ordered In0.75Ga0.25Se0.5S0.5 (P3m1, #156) was studied in LDA (remark: doubtful: it includes the strain energy of another functional's geometry), where its formation enthalpy equals -0.54 eV atom⁻¹.
Within PBE+D3(BJ), Ge2Se8SnZr (Pmm2, #25) (at 2 GPa) is found to have a cell volume per atom of 22.7 A^3/atom.
Within PBE, ordered Mg0.5Cd0.5SnO3 (Cm, #8) (-2% uniaxial strain along [100]) is found to have a cell parameter a of 11.58 Å, a length of lattice vector b of 3.273 Å, a c-axis length of 7.461 Å, a ρ of 5.756 g/cm^3, a mean NN distance of 2.053 Å and a minimum first-shell distance around O of 1.997 Å.
AgGa2 (P4/mmm, #123) was studied in PBE, where its cell volume per atom equals 18.9 A^3/atom.
Within HSE06, ordered PbS0.25Se0.75 (P4/mmm, #123) (-4.5% uniaxial strain along [001]) is found to have a calculated min. direct gap of 0.304 eV.
CoIn2Li4Zn (R3m, #160) was studied in PW91, where its DOS within ~0.2 eV of EF equals 0.450 states/eV per atom.
CdMnTe2 (R3m, #160) (at 1 GPa) was studied in PBEsol (remark: not the ground state), where its cell parameter a equals 4.492 Å, its c-axis length equals 21.67 Å, its ρ equals 5.561 g/cm^3, its mean NN distance equals 2.703 Å, its minimum first-shell distance around Te equals 2.664 Å and its largest Te–ligand distance in the first coordination shell equals 2.790 Å.
Li2Fe3TeO8 (P63mc) (+2.25% biaxial strain in the (0001) plane) was studied in PBE, where its magnetic moment per atom equals 0.98 μB/atom.
Ga2MgS4 (Cccm, #66) was studied in PET-OMat-S (machine-learned potential), where its frequency of the lowest Γ-point optical mode (negative values denote imaginary frequencies) equals -91.54 cm⁻¹.
Within MACE-MPA-0+D3(BJ) (machine-learned potential), cubic I3PbRb (Pm-3m, #221) is found to have an isotropic aggregate VP of 2.423 km s⁻¹, a transverse acoustic velocity vT in polycrystalline form of 1.197 km s⁻¹ and a Debye characteristic temperature from elastic data of 108.6 K.
ordered YIn0.5Ga0.5O3 (P-6m2, #187) (+2% biaxial strain in the (0001) plane) was studied in AM05, where its calculated min. direct gap equals 2.683 eV.
Within PET-OMat-S (machine-learned potential), GeC (P63/mmc) (remark: doubtful: it includes the strain energy of another functional's geometry) is found to have a formation enthalpy of 0.81 eV atom⁻¹.
Within PBE+D3(BJ), HfMoSe4 (P-3m1, #164) (+0.75% biaxial strain in the (0001) plane) is found to have a cell parameter a of 3.482 Å, a c-axis length of 25.26 Å, a ρ of 7.392 g/cm^3, a mean NN distance of 2.610 Å, a minimum first-shell distance around Mo of 2.571 Å and a largest Mo–ligand distance in the first coordination shell of 2.575 Å.
Within PBEsol, PbSnS2 (R-3m) is found to have a cell parameter a of 4.116 Å, a c-axis length of 20.18 Å, a ρ of 6.562 g/cm^3 and a mean NN distance of 2.895 Å. Experimentally, PbSnS2 (teallite, Pnma) has a density of 6.36 g/cm³ (measured on mineral).
Within PBEsol, CaNi2As2 (I4/mmm) is found to have a formation enthalpy of -0.69 eV atom⁻¹.
A freestanding sheet of AlCl3 was studied in PBE, where its calculated min. direct gap equals 5.492 eV.
CHf4N2 (I-4m2, #119) was studied in PBE, where its DOS within ~0.2 eV of EF equals 0.558 states/eV per atom.
FeNaO7V2 (P2/c, #13) was studied in PBE+U, where its magnetic moment per atom equals 0.00 μB/atom.
Within r2SCAN, Ca2MnNbO6 (P4/mmm, #123) is found to have a DOS within ~0.2 eV of EF of 0.094 states/eV per atom, a near-EF spin polarization of 55.77 % and a maximum local spin moment of 3.607 μ_B.
Within PET-MAD-S 1.6 (machine-learned potential), KNa2S3 (Amm2, #38) (remark: without LO-TO splitting) is found to have a highest phonon wavenumber at q = 0 (without LO–TO splitting) of 489 cm⁻¹.
SnSiGe2O8 (C2/c) was studied in PBE, where its directionally averaged hole effective mass (harmonic mean) equals 1.405 m_0 and its energy difference ΔE with respect to the P-1 ordered configuration equals 0.084 meV atom⁻¹.
Within PBE, BC2P (P2221, #17) (-2.4% uniaxial strain along [100]) is found to have a strain energy of 7.640 meV atom⁻¹ and a uniaxial stress (tension positive) of -12.00 GPa.
Within PBE, MoO12Te3 (R-3, #148) (+1% biaxial strain in the (0001) plane) is found to have a cell volume per atom of 12.9 A^3/atom.
Within r2SCAN+SOC, Pb4MgSnTe6 (P-3m1) (remark: doubtful: it includes the strain energy of another functional's geometry) is found to have a formation enthalpy of -0.47 eV atom⁻¹.
NbO4Ru (Cmmm, #65) was studied in r2SCAN, where its magnetic moment per atom equals 0.00 μB/atom.
NiO6P2 (P-31m, #162) was studied in LDA (remark: not the ground state), where its formation enthalpy equals -1.99 eV atom⁻¹.
Cu2ILa2 (P-6m2, #187) was studied in PBEsol, where its cell volume per atom equals 26.1 A^3/atom.
Within PBE, Mn2Ag4GaSi (R-3m) is found to have a formation enthalpy of 0.18 eV atom⁻¹.
CoO6Zn5 (P3m1, #156) was studied in PBEsol, where its magnetic moment per atom equals 0.25 μB/atom.
ordered Cd0.8Hg0.2S0.2Se0.8 (R3m, #160) (at 4 GPa) was studied in PBEsol, where its cell volume per atom equals 26.0 A^3/atom.
Within PBEsol, La8Te (P-62m, #189) (+4.5% biaxial strain in the (11-20) plane) is found to have a cell volume per atom of 35.5 A^3/atom.
ordered Mg0.25Cd0.5Zn0.25S (Pm, #6) (+2.4% biaxial strain in the (001) plane) was studied in PET-OMat-S (machine-learned potential), where its strain energy equals 7.489 meV atom⁻¹ and its mean in-plane normal stress in the tension-positive convention equals 2.056 GPa.